Calculated properties

- layered perovskite Sr<sub>2</sub>MoO<sub>4</sub> (001) (space group I4/mmm, no. 139), O termination above Sr: r2SCAN scalar surface stress ½ Tr f (positive if tensile) 1.6 N/m